With r2SCAN, we obtain for Hf<sub>3</sub>PtCu<sub>2</sub> (space group P-3m1) a colour CIELAB (L*) of 77, a colour CIELAB (a*) of -2, a colour CIELAB (b*) of 12 and a colour CIELAB (C*) of 12.

With r2SCAN, we obtain for Sc<sub>6</sub>CuSb<sub>2</sub> (space group P-62m) a colour CIELAB (L*) of 69, a colour CIELAB (a*) of 3, a colour CIELAB (b*) of 4 and a colour CIELAB (C*) of 5.

With r2SCAN, we obtain for Zr4AlSn (space group I422) a colour CIELAB (L*) of 77, a colour CIELAB (a*) of 0.00, a colour CIELAB (b*) of 0.00 and a colour CIELAB (C*) of 1.

With r2SCAN, we obtain for LaCo4P12 (space group Im-3) a colour CIELAB (L*) of 73, a colour CIELAB (a*) of -1, a colour CIELAB (b*) of -6 and a colour CIELAB (C*) of 6.